crystal; space group; theory; incompressibility [GPa]
NiSr2Si2; C2/m, No. 12; r²SCAN; 43
H9O17N5; P1, No. 1; r2SCAN+rVV10; 13
CoNi8Ge7Te8O48; P312, No. 149; r2SCAN+U; 160
Ba4IrO6; R-3c; r2SCAN+rVV10; 93
OsFeSc4CsTe2; P4/mmm, No. 123; r²SCAN; 36
InLiN; P-3m1, No. 164; r²SCAN; 93
Pd2MgCa2; Immm, No. 71; r²SCAN; 59
Pd3CaBa2O6; Fmmm, No. 69; r2SCAN+rVV10; 92
Nb3TaN5; Cm, No. 8; GGA-PBEsol; 298
Ba3Sc2O6; R-3c; r²SCAN; 100
Hf8CsSb4Te8; P-6m2, No. 187; r2SCAN+rVV10; 21
tin dichloride difluoride (SnCl2F2); I41/a, No. 88; r²SCAN; 6